The reaction O-InMe2* + H2O + H2O → O-InMe(OH)* + CH4 + H2O (co-reactant's ligand exchange; following O-H* + InMe3 → O-InMe2* + CH4; the grafted In is bonded to one O and one OH of the surface) on SiO₂(101) surface (α-cristobalite) bearing 4.9 OH/nm² as single silanols (periodic surface cell, 1.63 nm²) was studied in r²SCAN+rVV10, where its lower limit of the transition-state imaginary frequency equals 1046 cm⁻¹.